Computed values

With PBEsol, we obtain for a sheet of WMoO6 (remark: doubtful) an electron affinity of 7.08 eV.
Calculations on a 2D sheet of Sn₃MgO₄ (tin magnesium oxide) (-0.75% biaxial strain in its plane) with TPSS (remark: doubtful) yield an electron affinity of 1.89 eV.
Calculations on a 2D sheet of SSb₆Te₈ with TPSS yield an electron affinity of 4.28 eV.
With PBE, we obtain for a 2D sheet of PbSSeSn (+1.5% biaxial strain in its plane) (remark: doubtful) an electron affinity of 2.94 eV.